Calculated properties

In3UCl7 (Cm) by r2SCAN+U -> fully spin-polarised energy range at the top of the valence band 0.19 eV, absolute difference between majority- and minority-spin CBM energies 1.06 eV